Crystal, Symmetry, Functional, net magnetization [μB per atom]
Sr2BiGaS5, "Pnma, No. 62", r²SCAN+rVV10, 0.00
Fe2Pt, "I4_1/amd, No. 141", r2SCAN, 2.12
Li3In17N18, Pm, r2SCAN, 0.00
Zn2PtO4, "P4_122, No. 91", HSE06, 0.00